DFT results

alpha-SnO [P4/nmm], sheet, 1 layer
functional: PBEsol+D3(BJ)
remark: doubtful: it includes the strain energy of another functional's geometry
formation energy: -1.21 eV/atom

rock-salt SnAs [Fm-3m], Sb substituting for As, 6.25% Sb
functional: DFT (r2SCAN)
DOS near EF (about ±0.4 eV): 0.331 states/eV per atom

α-ZrSi [#62]
functional: LDA (VWN)
DOS near EF (about ±0.2 eV): 0.268 states/eV per atom

rutile (TiO2), neutral missing Ti atom (v(Ti)), 24 atoms per supercell
functional: DFT (PBEsol)
remark: doubtful
maximum spin magnetic moment on a single atom: 0.767 μB

RuCoAl2 [P4/mmm], (110) surface, 8.2 Å film
functional: DFT-LDA
remark: doubtful: it includes the strain energy of another functional's geometry
surface energy σ: 2.67 J/m²

hexagonal VFeTe4 [#187], neutral missing Fe atom (Va(Fe)), 24 atoms per supercell
functional: rev-vdW-DF2
mean outward relaxation of the nearest neighbours around the defect: -0.004 angstrom
maximum displacement of a host atom from its unrelaxed position: 0.246 angstrom

GeSi2 [P-3m1], under +1% of biaxial strain in the (0001) plane ({111} on the underlying cubic axes)
functional: GFN1-xTB (tight binding)
calculated width of the largest electronic gap close to EF: 0.229 eV
calculated energy of the lowest unoccupied state relative to the highest occupied state: 0.229 eV

Mo3Se2STe3, 2D slab
functional: HSE06@PBE
remark: doubtful
ionization potential: 4.89 eV

rhombohedral Ga2TeSe [#160], 2D slab, 2 layers thick
functional: PBE+D3(BJ)
remark: doubtful
electron affinity χ: 3.89 eV

monoclinic Cr3S4 [#12], (001) face, 5.2 Å thick film
functional: DFT (PBE)
remark: not the ground state
calculated band gap: 0.00 eV

Bi2O2Se [I4/mmm], Br substituting for Se, 1 in 5
functional: DFT (PBE)
lattice parameter a: 3.978 angstrom
lattice parameter c: 12.27 angstrom
average distance from the dopant site to its 20 nearest neighbors: 3.620 angstrom
change in average atomic volume: 1.479 %

InAlPSb [R3m], Se substituting for P, 1 in 7
functional: PBE+D3
substitutional energy: 0.09 eV

3C-Ag, (001) face, 8.1 Å thick film
functional: SevenNet-0 (machine-learned potential)
surface energy σ: 0.85 J/m²
experimental value: Ag (Fm-3m): mean surface energy 1.1 J/m²

rhombohedral ZrSiC2 [#160], (11-20) face, 6.6 Å thick film
functional: DFT-LDA
ionization potential: 3.89 eV

tetragonal Zn2Mg3O5 [#139], Mg-site In (In(Mg)) (site 1 of 2), 1 of 15 replaced
functional: r2SCAN+rVV10
substitutional energy: 5.02 eV

TaW, (010) film, about 9 Å thick ({110} on the underlying cubic axes), with Nb for the outermost Ta
functional: rSCAN
WF: 4.82 eV

YScSi2O7 [C2], Al substituting for Si, 1 in 6
functional: DFT (PBEsol)
net μ_spin per cell: 1 μB
maximum spin magnetic moment on a single atom: 0.338 μB

tetragonal In [#139], substitutional Cd (Cd(In)), 1 of 27 replaced
functional: DFT-LDA
DOS near EF (about ±0.4 eV): 0.418 states/eV per atom

HfSnS4 [P-3m1]
functional: hybrid DFT (HSE06)
calculated width of the largest electronic gap close to EF: 1.907 eV
calculated energy of the lowest unoccupied state relative to the highest occupied state: 1.907 eV

luzonite Ga3AlAs4, neutral missing Al atom (v(Al)), supercell size: 64 atoms, reference: pure elements
functional: r2SCAN+rVV10
remark: doubtful: it includes the strain energy of another functional's geometry
formation energy: 4.18 eV

cubic GaCoFeMn [#216], neutral Fe antisite on the Ga site (Fe(Ga)), 32 atoms per supercell
functional: DFT (PBEsol)
remark: doubtful
DOS near EF (about ±0.4 eV): 0.855 states/eV per atom
spin polarization P close to the Fermi level: 63.30 %
net μ_spin per cell: 29.11 μB
maximum spin magnetic moment on a single atom: 2.771 μB

trigonal NbMo3S4Se4 [#156], Se-site As (As(Se)) (site 1 of 4), 1 of 12 replaced
functional: GFN1-xTB (tight binding)
DOS near EF (about ±0.4 eV): 0.431 states/eV per atom

tetrataenite (FeNi), (101) face, 8.1 Å thick film
functional: DFT (PBE)
DOS near EF (about ±0.2 eV): 0.844 states/eV per atom
spin polarization P close to the Fermi level: -63.35 %
maximum spin magnetic moment on a single atom: 2.862 μB

trigonal GaB2Al3N6 [#157]
functional: DFT (r2SCAN)
directionally averaged hole effective mass (harmonic mean): 0.673 mₑ
ΔH_mix relative to GaAlN2 (P3m1) and BAlN2 (P3m1): -42.58 meV atom⁻¹